Computed values

We ran DFT-r2SCAN on ordered Mg0.5Zn0.5S (I-42d, tetragonal) (temperature: 300) and found that its highest principal lattice thermal conductivity (LTC) at 300 K from an r2SCAN phonon BTE calculation is 15.42 W/(m K), its Tr(κL)/3 of the isotopically pure material at 300 K (BTE, r2SCAN functional) is 15.20 W/(m K), its four-phonon scattering rate of heat-carrying phonons normalized to their total rate at 300 K (Boltzmann equation, r2SCAN functional) is 8.6 %, its κ-weighted median phonon MFP (r2SCAN, BTE, 300 K) is 213.3 nm, its BTE-calculated LTC along the a axis at 300 K using r2SCAN is 14.37 W/(m K) and its κL along b at 300 K (r2SCAN, phonon BTE) is 14.37 W/(m K).
We ran DFT-r2SCAN on NiAs-type VTe (temperature: 300) (remark: without scattering by spins) and found that its highest principal lattice thermal conductivity (LTC) at 300 K from an r2SCAN phonon BTE calculation is 11.59 W/(m K), its Tr(κL)/3 of the isotopically pure material at 300 K (BTE, r2SCAN functional) is 11.78 W/(m K), its BTE-calculated LTC along the a axis at 300 K using r2SCAN is 10.96 W/(m K), its κL along b at 300 K (r2SCAN, phonon BTE) is 10.96 W/(m K) and its lattice thermal conductivity along [001] at 300 K obtained by solving the BTE with r2SCAN force constants is 11.59 W/(m K).
We ran DFT-r2SCAN on YTcB2 (Pnma, orthorhombic) (temperature: 300) (remark: without scattering by electrons; metallic, and in good metals electrons carry most of the heat; the lattice part leaves out scattering by electrons, so may be too high) and found that its highest principal lattice thermal conductivity (LTC) at 300 K from an r2SCAN phonon BTE calculation is 38.64 W/(m K), its Tr(κL)/3 of the isotopically pure material at 300 K (BTE, r2SCAN functional) is 36.10 W/(m K), its BTE-calculated LTC along the a axis at 300 K using r2SCAN is 32.60 W/(m K), its κL along b at 300 K (r2SCAN, phonon BTE) is 38.64 W/(m K) and its lattice thermal conductivity along [001] at 300 K obtained by solving the BTE with r2SCAN force constants is 36.34 W/(m K).
We ran DFT-r2SCAN on Zn2MnS3 (Imm2, orthorhombic) (temperature: 300) (remark: without scattering by spins) and found that its highest principal lattice thermal conductivity (LTC) at 300 K from an r2SCAN phonon BTE calculation is 25.12 W/(m K), its Tr(κL)/3 of the isotopically pure material at 300 K (BTE, r2SCAN functional) is 25.90 W/(m K), its BTE-calculated LTC along the a axis at 300 K using r2SCAN is 25.05 W/(m K), its κL along b at 300 K (r2SCAN, phonon BTE) is 23.09 W/(m K) and its lattice thermal conductivity along [001] at 300 K obtained by solving the BTE with r2SCAN force constants is 25.12 W/(m K).
When CuFeSeS (Pmm2, orthorhombic) (temperature: 300) is calculated with DFT-r2SCAN (remark: without scattering by spins), the highest principal lattice thermal conductivity (LTC) at 300 K from an r2SCAN phonon BTE calculation is 9.96 W/(m K), the Tr(κL)/3 of the isotopically pure material at 300 K (BTE, r2SCAN functional) is 9.01 W/(m K), the BTE-calculated LTC along the a axis at 300 K using r2SCAN is 9.96 W/(m K), the κL along b at 300 K (r2SCAN, phonon BTE) is 9.39 W/(m K) and the lattice thermal conductivity along [001] at 300 K obtained by solving the BTE with r2SCAN force constants is 7.37 W/(m K).
When hexagonal BN is calculated with r2SCAN+rVV10, the highest principal lattice thermal conductivity (LTC) at 300 K from an r2SCAN phonon BTE calculation is 286.99 W/(m K).
We ran DFT-r2SCAN on AlWO4 (C2/m, monoclinic) (temperature: 300) and found that its highest principal lattice thermal conductivity (LTC) at 300 K from an r2SCAN phonon BTE calculation is 45.93 W/(m K), its Tr(κL)/3 of the isotopically pure material at 300 K (BTE, r2SCAN functional) is 33.53 W/(m K), its four-phonon scattering rate of heat-carrying phonons normalized to their total rate at 300 K (Boltzmann equation, r2SCAN functional) is 2.5 %, its κ-weighted median phonon MFP (r2SCAN, BTE, 300 K) is 74.1 nm, its BTE-calculated LTC along the a axis at 300 K using r2SCAN is 25.49 W/(m K) and its κL along b at 300 K (r2SCAN, phonon BTE) is 45.93 W/(m K).
When CdIr2Se4 (Fd-3m) (temperature: 300) is calculated with DFT-r2SCAN, the highest principal lattice thermal conductivity (LTC) at 300 K from an r2SCAN phonon BTE calculation is 15.24 W/(m K), the Tr(κL)/3 of the isotopically pure material at 300 K (BTE, r2SCAN functional) is 15.63 W/(m K), the four-phonon scattering rate of heat-carrying phonons normalized to their total rate at 300 K (Boltzmann equation, r2SCAN functional) is 6.3 %, the κ-weighted median phonon MFP (r2SCAN, BTE, 300 K) is 169.3 nm, the BTE-calculated LTC along the a axis at 300 K using r2SCAN is 15.24 W/(m K) and the κL along b at 300 K (r2SCAN, phonon BTE) is 15.24 W/(m K).
We ran DFT-r2SCAN on MgCo2O4 (P2/m, monoclinic) and found that its highest principal lattice thermal conductivity (LTC) at 300 K from an r2SCAN phonon BTE calculation is 46.86 W/(m K) and its κ_lat/α_linear (r2SCAN, 300 K) is 4.31 MW/m.
We ran r2SCAN+rVV10 on KMgSb (P4/nmm) and found that its highest principal lattice thermal conductivity (LTC) at 300 K from an r2SCAN phonon BTE calculation is 5.35 W/(m K).
We ran DFT-r2SCAN on Cu2AgSnP7 (P-1, triclinic) and found that its highest principal lattice thermal conductivity (LTC) at 300 K from an r2SCAN phonon BTE calculation is 1.99 W/(m K).
We ran r2SCAN+rVV10 on zinc-blende AlSb (temperature: 300) and found that its highest principal lattice thermal conductivity (LTC) at 300 K from an r2SCAN phonon BTE calculation is 56.25 W/(m K), its Tr(κL)/3 of the isotopically pure material at 300 K (BTE, r2SCAN functional) is 58.64 W/(m K), its relative weight of four-phonon processes in the scattering of heat-conducting phonons at 300 K from r2SCAN with van der Waals interactions is 21 %, its κ-weighted median phonon MFP (r2SCAN, BTE, 300 K) is 324.6 nm, its BTE-calculated LTC along the a axis at 300 K using r2SCAN is 56.25 W/(m K) and its κL along b at 300 K (r2SCAN, phonon BTE) is 56.25 W/(m K). Experimentally, it has a thermal conductivity of 60 W/(m K) (298 K, undoped).
We ran DFT-r2SCAN on Ba2Hf7O16 (R-3, rhombohedral) and found that its highest principal lattice thermal conductivity (LTC) at 300 K from an r2SCAN phonon BTE calculation is 6.15 W/(m K).
When ordered Hf0.5Zr0.5S3 (Pm, monoclinic) (temperature: 300) is calculated with r2SCAN+rVV10, the highest principal lattice thermal conductivity (LTC) at 300 K from an r2SCAN phonon BTE calculation is 20.52 W/(m K), the Tr(κL)/3 of the isotopically pure material at 300 K (BTE, r2SCAN functional) is 10.80 W/(m K), the four-phonon scattering rate of heat-carrying phonons normalized to their total rate at 300 K (Boltzmann equation, r2SCAN functional) is 8.7 %, the κ-weighted median phonon MFP (r2SCAN, BTE, 300 K) is 67.9 nm, the BTE-calculated LTC along the a axis at 300 K using r2SCAN is 10.06 W/(m K) and the κL along b at 300 K (r2SCAN, phonon BTE) is 20.52 W/(m K).
When CaPtSn2O6 (Cmmm, orthorhombic) (temperature: 300) is calculated with DFT-r2SCAN (remark: without scattering by electrons), the highest principal lattice thermal conductivity (LTC) at 300 K from an r2SCAN phonon BTE calculation is 20.42 W/(m K), the Tr(κL)/3 of the isotopically pure material at 300 K (BTE, r2SCAN functional) is 19.18 W/(m K), the BTE-calculated LTC along the a axis at 300 K using r2SCAN is 20.42 W/(m K), the κL along b at 300 K (r2SCAN, phonon BTE) is 15.87 W/(m K) and the lattice thermal conductivity along [001] at 300 K obtained by solving the BTE with r2SCAN force constants is 20.35 W/(m K).
We ran DFT-r2SCAN on MgZrO3 (R3c, rhombohedral) and found that its highest principal lattice thermal conductivity (LTC) at 300 K from an r2SCAN phonon BTE calculation is 11.26 W/(m K) and its κ_lat/α_linear (r2SCAN, 300 K) is 1.34 MW/m.